formula	symmetry	functional	result
ZrPdCu₄	F4̄3m	DFT (r2SCAN)	plasma frequency 2.89 eV; rms Fermi velocity 4.08 ×10⁵ m/s; resistivity times mean free path 26.0 ×10⁻¹⁶ Ω m²
Ca3Pt2Sn4	C2/m	DFT (r2SCAN)	wavelength (dip in reflectance) 550 nm; reflectance (dip in reflectance) 43 %
Li3(TeO3)(OH)	P21/m	r2SCAN+rVV10	elastic constant (C46) 4.6 GPa
Ti4O3N	Pm-3m	DFT (r2SCAN)	bulk modulus 230 GPa
Mg₂NiAg	P4/mmm	DFT (r2SCAN)	interband ε2 (0.5 eV) 70; interband ε2 (0.75 eV) 38; interband ε2 (1 eV) 16; interband ε2 (1.25 eV) 11; interband ε2 (1.5 eV) 11; interband ε2 (2 eV) 12
CsRb₂AgS₂	Pnnm	r2SCAN+rVV10	mean Bader charge (Cs) 0.78 e; mean Bader charge (Rb) 0.78 e; mean Bader charge (Ag) 0.08 e; mean Bader charge (S) -1.21 e
CaAg3Zn2	P63/mmc	DFT (r2SCAN)	field gradient Vzz (Ca) -0.80 ×10²¹ V/m²; field gradient's asymmetry (Ca) 0.00; quadrupole coupling size (Ca) 0.791 MHz; highest NQR line (Ca) 0.169 MHz; field gradient Vzz (Zn) 4.22 ×10²¹ V/m²; field gradient's asymmetry (Zn) 0.00
Y2GaAlGe	Pmmn	DFT (r2SCAN)	field gradient Vzz (Y) -2.92 ×10²¹ V/m²; field gradient's asymmetry (Y) 0.52; field gradient Vzz (Ga) 6.55 ×10²¹ V/m²; field gradient's asymmetry (Ga) 0.02; quadrupole coupling size (Ga) 27.1 MHz; highest NQR line (Ga) 13.5 MHz
Sn₂TaNbTe₄	P6̄m2	r2SCAN+rVV10	reflectance (450 nm) 42 %; reflectance (550 nm) 41 %; reflectance (633 nm) 46 %; reflectance (650 nm) 47 %
Cs₂RbCaF₅	Immm	DFT (r2SCAN)	mean electron effective mass 0.53 electron masses
HfMoB₂	Amm2	DFT (r2SCAN)	volume 11.4 Å³ per atom
FrAmTe2	R-3m	r2SCAN+rVV10	calculated band gap 0.00 eV